DFT results

crystal & space group & functional & isotropic Eliashberg T$_c$ [K] \\
\hline
Ti2AsTe2 & R-3m & isotropic Eliashberg theory in PBEsol & 0.0 \\